clean Ru(0001), reaction HfCp2Cl2 → C10H9Cl2Hf* + H* (by C-H scission; HfCp2Cl2 = dichlorobis(cyclopentadienyl)hafnium) at a full inhibitor layer of acetylacetone (enol) (bound by Hacac → C5H7O2* + ½ H2; 2.5 per nm²), slab cell with a surface area of 1.57 nm² / rev-vdW-DF2//r²SCAN+rVV10 (remark: not checked against measurements; the inhibitors move aside, over an unknown barrier) / reaction energy (from the separated reactants to the adsorbed products) 0.28 eV